First-principles data

Compound  Method  Remark  log10 k_f(200 °C) in s⁻¹  log10 k_f(300 °C) in s⁻¹  log10 k_f(400 °C) in s⁻¹  log₁₀(k_−1/s⁻¹), reverse step, per site with θ = 1 for each reacting adsorbate, T = 300 °C  log10 of the reactive uptake coefficient per gas-surface collision at T = 300 °C
decomposition of surface-bound MoOCl3 to surface-bound MoCl3 and oxygen adatom on Mo(110)  harmonic transition-state theory on rev-vdW-DF2  this method missed its lab check on barriers; it probably has a faster way to split; further bonds break past the saddle  6.6  7.6  8.4  8.7  0.0